First-principles data

| formula | case | functional | Cu-Cl distance (new bond in the first product) [Å] | Cu-Cl Mayer bond order (new bond in the first product) | Hirshfeld charge on the Cu in the first product [e] | Al-O distance (new bond in the second product) [Å] | Al-O Mayer bond order (new bond in the second product) | Hirshfeld charge on the Al in the second product [e] |
|---|---|---|---|---|---|---|---|---|
| the gas-phase ligand exchange Cu(acac)2 + AlCl3 → Cu(acac)Cl + Al(acac)Cl2 | acac: acetylacetonate | ωB97X-D3(BJ) | 2.11 | 1.03 | 0.61 | 1.80 | 1.56 | 0.47 |